## AlGaO3(11-20) surface (space group R-3), 4.9 Å film
PBE+D3(BJ) results
remark: doubtful: it includes the strain energy of another functional's geometry
surface energy: 1.89 J/m^2

## Ir2P (space group Fm-3m), (111) surface, 9.7 Å film
DFT (r2SCAN) results
remark: doubtful: it includes the strain energy of another functional's geometry
surface energy: 2.03 J/m^2

## PtK2Si2(11-20) surface (space group P-3m1), 11.5 Å film
SCAN results
remark: doubtful: it includes the strain energy of another functional's geometry
surface energy: 0.19 J/m^2

## MgFeF4 (space group Cmmm), (100) surface, 6.7 Å film
DFT (r2SCAN) results
surface energy: 0.65 J/m^2

## ordered NiGe0.5Si0.5(010) surface (space group P21/m), 3.4 Å film
DFT (PBE) results
surface energy: 1.36 J/m^2

## cubic cadmium(II) selenide(110) surface (space group F-43m), 10.7 Å film
SevenNet-0+D3(BJ) (machine-learned potential) results
surface energy: 0.46 J/m^2

## lithium hexafluorohafnate(11-20) surface (space group P-31m), 5.0 Å film
SevenNet-l3i5 (machine-learned potential) results
surface energy: 0.47 J/m^2

## SnSi3CGe3(010) surface (space group Cm), 5.8 Å film
SevenNet-0 (machine-learned potential) results
surface energy: 0.62 J/m^2

## ordered InP0.5As0.5(110) surface (space group I-42d), 8.5 Å film
DFT (PBEsol) results
surface energy: 0.61 J/m^2

## LaNi2Si (space group R-3m), (11-20) surface, 6.0 Å film
DFT (r2SCAN) results
surface energy: 1.55 J/m^2

## rhombohedral indium sesquioxide(0001) surface, 9.7 Å film
PBEsol+D3(BJ) results
remark: doubtful: it includes the strain energy of another functional's geometry
surface energy: 1.52 J/m^2

## MoGeSi(110) surface (space group I4mm), 11.4 Å film
WC results
remark: doubtful: it includes the strain energy of another functional's geometry
surface energy: 2.14 J/m^2

## SnS2 (space group Fd-3m), (001) surface, 7.9 Å film
DFT (PBE) results
surface energy: 0.29 J/m^2

## hexagonal tungsten silicide(0001) surface (space group P6422), 8.9 Å film
DFT (PBE) results
surface energy: 1.92 J/m^2

## lanthanum lutetium oxide(001) surface (space group P21/m), 13.3 Å film
MACE-MPA-0 (machine-learned potential) results
surface energy: 1.74 J/m^2

## ordered Sn0.5Si0.5O2(100) surface (space group I-4), 13.1 Å film
DFT (PBEsol) results
surface energy: 0.72 J/m^2

## cristobalite-type boron arsenate(100) surface, 6.9 Å film
PBE+D3 results
remark: doubtful: it includes the strain energy of another functional's geometry
surface energy: 1.68 J/m^2

## CuPt-ordered GaP0.5As0.5(11-20) surface (space group R3m), 9.8 Å film
PBEsol+D3(BJ) results
remark: doubtful: it includes the strain energy of another functional's geometry
surface energy: 1.09 J/m^2

## In2CS(11-20) surface (space group R3m), 7.6 Å film
rSCAN results
remark: doubtful: it includes the strain energy of another functional's geometry
surface energy: 0.88 J/m^2

## cubic potassium silicofluoride(110) surface (space group Fm-3m), 11.5 Å film
DFT (PBEsol) results
surface energy: 0.18 J/m^2

## platinum digermanide(010) surface (space group Pnnm), 9.3 Å film
revPBE results
remark: doubtful: it includes the strain energy of another functional's geometry
surface energy: 1.07 J/m^2

## HgCd2S2Te(11-20) surface (space group P3m1), 8.6 Å film
DFT (r2SCAN) results
surface energy: 0.24 J/m^2

## Ti3Co2NiSi3 (space group Amm2), (110) surface, 5.2 Å film
DFT (r2SCAN) results
remark: doubtful: it includes the strain energy of another functional's geometry
surface energy: 2.74 J/m^2

## NiAgIn3 (space group P3m1), (11-20) surface, 7.0 Å film
DFT (PBE) results
surface energy: 0.59 J/m^2